First-principles data

* RbLaCdTe3 [Cmcm]: r2SCAN+rVV10 magnetic moment per atom 0.00 μB/atom
* MgFe₂PdO₆ [R3]: HSE06 magnetic moment per atom 0.00 μB/atom
* AlGeTe3 [P-31m]: HSE06+D3 magnetic moment per atom 0.00 μB/atom
* Ag₂SnCl₆ [R3̄]: HSE06 magnetic moment per atom 0.00 μB/atom
* PrCu2Si2 [I4/mmm]: r2SCAN (remark: 4f moments left out) magnetic moment per atom 0.00 μB/atom
* Nb3O [R-3c]: r2SCANh magnetic moment per atom 0.00 μB/atom
* Hf₂CN [R3̄m]: r2SCAN magnetic moment per atom 0.00 μB/atom
* brannerite-type thorium titanate: r2SCAN+rVV10 magnetic moment per atom 0.00 μB/atom
* RhCu₂Ga₇ [P4/mnc]: r2SCAN magnetic moment per atom 0.00 μB/atom
* phospham [P2₁2₁2₁]: HSE06 magnetic moment per atom 0.00 μB/atom
* pentalithium aluminate [Pmmn]: HSE06 magnetic moment per atom 0.00 μB/atom
* gamma-gallium [Cmcm]: r2SCAN magnetic moment per atom 0.00 μB/atom
* pyrite-type CdSe₂ [Pa3̄]: r2SCAN+rVV10 magnetic moment per atom 0.00 μB/atom
* calcite lutetium borate: r2SCANh magnetic moment per atom 0.00 μB/atom
* Mn₅PdS₈ [F4̄3m]: r2SCANh (remark: the magnetic order is undecided) magnetic moment per atom 0.64 μB/atom
* LaBiO₂I₂ [P4mm]: r2SCAN magnetic moment per atom 0.00 μB/atom
* La₈NiIr₅ [I4̄]: r2SCAN magnetic moment per atom 0.00 μB/atom
* Sr₂Ga₆O₁₁ [Pnnm]: PBE0 magnetic moment per atom 0.00 μB/atom
* Ni₆H [P3̄m1]: r2SCAN magnetic moment per atom 0.55 μB/atom
* Sc₄CoGe₈ [Pmm2]: r2SCAN magnetic moment per atom 0.00 μB/atom
* KSrAg₂Te₄ [Cc]: HSE06 magnetic moment per atom 0.00 μB/atom
* BaCaMgAs₂ [Cmc2₁]: r2SCAN+rVV10 magnetic moment per atom 0.00 μB/atom
* BaTeSe₂ [Pm]: r2SCAN magnetic moment per atom 0.00 μB/atom
* palmierite-type strontium orthovanadate: r2SCAN magnetic moment per atom 0.00 μB/atom
* BaCo(PO4)F [P212121]: r2SCAN+U magnetic moment per atom 0.00 μB/atom
* TiCrC2 [R-3m]: r2SCAN (remark: the magnetic order is undecided) magnetic moment per atom 0.45 μB/atom
* CrRh₃ [P6̄m2]: r2SCAN magnetic moment per atom 0.00 μB/atom
* LuNiGa₂ [Cmcm]: r2SCAN magnetic moment per atom 0.00 μB/atom
* BaCuBi [P6₃/mmc]: PBEsol magnetic moment per atom 0.00 μB/atom
* TbZrB4 [P6/mmm]: r2SCAN (remark: 4f moments left out) magnetic moment per atom 0.00 μB/atom
* C-type aluminum metaphosphate: r2SCAN magnetic moment per atom 0.00 μB/atom
* Hf2TiN2 [R-3m]: r2SCAN magnetic moment per atom 0.00 μB/atom